Calculated properties

Zr3CN2 (P-62m, #189) by GGA-PBEsol => elastic constant C33 606.0 GPa, elastic constant C44 37.11 GPa, Drude plasma energy (mean over directions) 4.216 eV, Drude plasma energy (in the basal plane) 3.612 eV, Drude plasma energy (along c) 5.218 eV, resistivity times mean free path, ρλ (mean over directions) 11.02 10⁻¹⁶ Ω m²
LaRh2GeP (I4mm, #107) by optB88-vdW => volume 17.9 Å³ per atom
ordered BBr0.5I2.5 (Pm, #6), under an applied pressure of 2 GPa by HSE06+D3 => calculated smallest direct gap 3.489 eV
AgHg2GaSe4 (I-42m) by r²SCAN => formation energy -0.39 eV per atom
TaNi2 (P6/mmm, #191), lattice parameters set to MoNi2 values by HSE => magnetic moment 0.18 μB per atom
HgZn3S3Te (R3m, #160), -1.6% uniaxial deformation along [1-100] by r²SCAN (remark: doubtful: the cells may differ in a second way, such as a distortion that only some of them made, so their differences needn't come from the stated change) => lowest optical phonon at the zone centre (negative if imaginary) 15.96 cm⁻¹
Rh3Sn (P63/mmc), on the lattice of Ni3Sn by GGA-PBEsol => resistivity from phonons at 300 K (in the basal plane) 20.20 μΩ cm, resistivity from phonons at 300 K (along c) 9.409 μΩ cm, electron-phonon coupling constant λ 0.368, electrons' mean free path at 300 K 7.623 nm
RuPtO4 (Cmmm, #65), ε_biax = +1.2% in the (001) plane by HSE => volume 10.6 Å³ per atom
RbK3Cu4O4 (Imm2) by r²SCAN => electron effective mass 1.07 electron masses
Y2B (R-3m, #166) by LDA => density of states within about 0.2 eV of the Fermi level 1.772 states/eV per atom, mean Fermi velocity 1.793 10⁵ m/s
SrRhIrGe2 (I-4m2, #119) by PET-OMat-S (machine-learned potential) (remark: without LO-TO splitting) => highest zone-center phonon 241 cm⁻¹
ordered Ge0.875Si0.125 (Cm, #8), strained +4.5% in shear between [100] and [010] by HSE => calculated smallest direct gap 0.711 eV, energy relative to the unstrained cell 6.845 meV/atom, shear stress 2.159 GPa